DFT results

Compound; Space group; Case; Theory; Result
orthorhombic FeReZr; Amm2; -; r²SCAN+rVV10; formation energy from the elements -0.28 eV atom⁻¹
orthorhombic Ba5N6Si2; P212121; -; r2SCAN; bulk modulus B0 68 GPa
orthorhombic AlSc3Zn2; Cmmm; -; r2SCAN; computed energy band gap 0.00 eV
rhombohedral FeGe2Rh4; R-3m; -; r2SCAN; bulk modulus B0 204 GPa
Y12Ni6Tl; Im-3; (211) surface; r2SCAN; WF 3.08 eV
triclinic Ag40Au15Hg; P1; -; r2SCAN; bulk modulus B0 113 GPa
AgAlO2; P63/mmc; -; r²SCAN+rVV10; CBM effective mass 0.54 mₑ
monoclinic Mn16NiRh15Si16; Cm; -; r2SCAN; "G 76 GPa; elastic modulus 197 GPa"
orthorhombic As2Cs2Pd; Cmcm; -; r2SCAN; bulk modulus B0 19 GPa
hexagonal Pd3YZn2; P63/mmc; -; r2SCAN; formation energy from the elements -0.73 eV atom⁻¹
monoclinic CrHfTe4; P2/m; -; r²SCAN+rVV10; "ρλ figure of merit 29.4 10⁻¹⁶ Ω m²; resistivity–mean free path product along the most favorable axis 22.2 10⁻¹⁶ Ω m²; highest ρλ among the transport axes 46.6 10⁻¹⁶ Ω m²; net transport spin polarization along the majority-spin direction 5 %"
cubic Ga6Ir7Sc4; Im-3m; -; r²SCAN+rVV10; "density 12.04 g cm⁻³; formation energy with respect to competing phases 20 meV per atom; crystal binding energy relative to isolated atoms 6.00 eV atom⁻¹; Fermi-level density of states 0.36 per eV per atom"